Simulation summary

1. interstitial O in loosely packed, low-density amorphous InGaZnO₄ (5.24 g/cm³), site with a peroxo group for q = 0, binding Ga (1.93 Å) and In (2.28 Å) through one O, Zn (1.96 Å) and In (2.22 Å) through the other: HISS (remark: a learned potential made the glass; not checked against measurements, and a related check on crystals missed; one site in one model) (0/2-) thermodynamic transition level below the conduction band edge 1.26 eV, (0/2-) thermodynamic transition level above the valence band edge 2.02 eV
2. substitutional Cl on the O site in amorphous In-Ga-O (In:Ga = 1:1), where the host O had one 2.02 Å bond to Ga and three bonds to In of 2.09, 2.17 and 2.33 Å: HSE (remark: a learned potential made the glass; not checked against measurements; one site in one model; the ion has left its site, so it's more like an interstitial near a neutral vacancy) (1+/1-) thermodynamic transition level below the conduction band edge -0.12 eV